When an In-on-Hf substitution complexed with a N-on-O substitution in baddeleyite-type hafnium oxide (charge +3, spin 1/2, on the O site with 3 Hf at a mean 2.08 Å, about C1 symmetry, nucleus: Hf with 6 O at 2.06 to 2.16 Å and 1 N at 2.43 Å, 2.43 Å from the atom with the most spin) is calculated with r2SCAN on HSE06 geometries, the net spin on the atom (in its Voronoi cell) is -0.005 electrons. We ran r2SCAN on HSE06 geometries on Au on Si's site in 3C-SiC in F-43m (3C polytype, charge -1, spin 1, about C3v symmetry, nucleus: C with 4 Si at 1.87 to 1.90 Å, 4.78 Å from the atom with the most spin, mean of 6 alike) (remark: the ground state is unsure) and found that its net spin on the atom (in its Voronoi cell) is 0.034 electrons.